Computed values

crystal & symmetry & case & functional & result \\
\hline
Cu4Al4Si7P12Se4 & P-4, tetragonal & - & HSE06 & volume 19.4 Å³/atom \\
Ba2Pd & P42/mnm & (110) surface & r2SCAN & electron work function 2.43 eV \\
ZnGaGeN3 & C222_1, orthorhombic & temperature: 300 & Boltzmann equation in r²SCAN & lattice thermal conductivity (κ_xx + κ_yy + κ_zz)/3 at 300 K in r2SCAN 72.9 W/(m K); lowest directional κ_L at 300 K (r2SCAN, phonon BTE) 69.07 W/(m K); lattice thermal conductivity anisotropy ratio κ_max/κ_min at 300 K (BTE, r2SCAN) 1.13; average frequency-normalised phonon linewidth at 300 K (Boltzmann transport, r2SCAN) 0.44 %; r2SCAN BTE coherent share of κ_lat at 300 K 0.46 % \\
Pb2LaAl3O8 & Pn-3m, cubic & - & r2SCAN & ΔH_f -2.82 eV per atom \\
MgTe & Fm-3m & temperature: 600, bands: hse06, carriers: electrons, doping: 19 & AMSET without the carriers' screening of phonons (r²SCAN's bands fitted to HSE06's, with spin-orbit coupling) & AMSET thermopower at n = 10¹⁹ cm⁻³ and T = 600 K -292 uV/K; (S²σ)_max (n-type, T = 600 K, AMSET) 9.9 μW/(cm K²); maximum n-type power factor along the best axis at 600 K (AMSET) 9.9 μW/(cm K²); ratio of the maximum n-type power factor along the best axis to the worst-axis power factor at the same carrier concentration (AMSET, 600 K) 1.0; peak n-type ZT at 600 K with an assumed lattice thermal conductivity 0.41 \\
CdAlSbTe & R3m, rhombohedral & spin-paired calculation & HSE06 & ΔH_f -0.41 eV per atom \\
ZnAl2SnP4 & I-4 & - & HSE06+D3 & magnetization M 0.00 μB/atom \\
Si2BP & I-42d, tetragonal & - & an optimally tuned hybrid & calculated electronic band gap 0.97 eV \\
CaCu3O4 & Pm-3n & - & r²SCAN+U & ΔH_f -1.45 eV per atom \\
Al28Si6P21 & P-4m2, tetragonal & - & r2SCAN & K_0 89 GPa \\
Zr2CN & Fd-3m & - & r2SCAN & E_p,mid/E_p,max of the three principal plasma energies 1; fraction of incident solar radiation absorbed by a flat surface 42 %; visible light transmittance of a film 10 nm thick 72 %; quasi-static Q_LSPR (−ε_1/ε_2) at 633 nm 0.45; reflectance at 633 nm 38 %; reflectance difference between polarizations at 633 nm 0 points \\
ScNbO4 & Pnc2, orthorhombic & (111)-oriented surface & r2SCAN & surface energy per unit area 1.20 J/m^2 \\